Simulation summary

Compound & Space group & Functional & Result \\
\hline
Al$_{2}$MgTeO$_{6}$ & C2/c & HSE06 & optical dielectric constant 3.54; refraction index 1.88; birefringence 0.083; below-gap reflectance 0.094; electronic polarizability volume 12.6 Å³ per formula unit \\
Ga$_{4}$Mg$_{4}$Ca$_{3}$ & Immm & r²SCAN & resistivity temperature coefficient α at room temperature 0.36 % per K; volume resistivity at 77 K 5.9 μΩ-cm; resistivity of a 8 nm nanowire along the most favorable of the three axes at room temperature 45 μΩ-cm; current-weighted electron mean free path at room temperature 5.7 nm; Drude momentum relaxation time at room temperature 9.6 fs; Wiedemann–Franz estimate of κ$_{e}$ at room temperature 22 W/m-K \\